{"compound": "tetragonal Ca2TaPt4Si3", "space_group": "P-4m2, #115", "method": "rev-vdW-DF2", "E_form [eV/atom]": -0.84}
{"compound": "monoclinic Fe6PtPd", "space_group": "Cm, #8", "method": "HSE", "remark": "doubtful: it includes the strain energy of another functional's geometry", "E_form [eV/atom]": -0.18}
{"compound": "monoclinic Sc6As4SeS", "space_group": "C2, #5", "method": "GGA-PBEsol", "E_form [eV/atom]": -1.59}
{"compound": "tetragonal LaMo2Si2C", "space_group": "P4/mmm, #123", "method": "r²SCAN+rVV10", "remark": "doubtful: it includes the strain energy of another functional's geometry", "E_form [eV/atom]": -0.54}
{"compound": "tetragonal La4Ni8AgPdSb6", "space_group": "I-42m, #121", "method": "r²SCAN", "E_form [eV/atom]": -0.70}
{"compound": "orthorhombic InCuSn8", "space_group": "C222, #21", "method": "PET-OMat-S (machine-learned potential)", "E_form [eV/atom]": 0.05}
{"compound": "trigonal Sn5Ge4Si3", "space_group": "P3m1, #156", "method": "GGA-PBEsol", "E_form [eV/atom]": 0.13}
{"compound": "C7H6Bi2", "space_group": "P21", "method": "r²SCAN+D3(BJ)", "E_form [eV/atom]": 0.20}
{"compound": "orthorhombic TaRh", "space_group": "Cmmm, #65", "method": "DFT-LDA", "remark": "doubtful: it includes the strain energy of another functional's geometry", "E_form [eV/atom]": -0.42}
{"compound": "La3ScPt4", "space_group": "P4/mmm", "method": "mBEEF", "remark": "doubtful: it includes the strain energy of another functional's geometry", "E_form [eV/atom]": -1.15}
{"compound": "tetragonal CsRb2IrO4", "space_group": "I-4m2, #119", "method": "SevenNet-0 (machine-learned potential)", "E_form [eV/atom]": -1.20}
{"compound": "monoclinic CdSbO2Cl", "space_group": "C2/m, #12", "method": "SOGGA", "E_form [eV/atom]": -1.17}
{"compound": "rhombohedral Na3InCl6", "space_group": "R-3, #148", "method": "DFT-LDA", "E_form [eV/atom]": -1.69}
{"compound": "monoclinic V2Se3", "space_group": "C2/m, #12", "method": "r²SCAN+D3(BJ)", "E_form [eV/atom]": -0.81}
{"compound": "LiNi5", "space_group": "R32", "method": "MS0", "remark": "doubtful: it includes the strain energy of another functional's geometry", "E_form [eV/atom]": 0.03}
{"compound": "Ta2MoSe2Te4", "space_group": "P3m1", "method": "DFT-LDA", "remark": "doubtful: it includes the strain energy of another functional's geometry", "E_form [eV/atom]": -0.38}